Computed values

Formula	Symmetry	System	Functional	Formation energy E_f of the most favorable As–S swap defect [eV]
Bi4As2S3	#164	elements: As and S	r2SCAN+rVV10	-0.07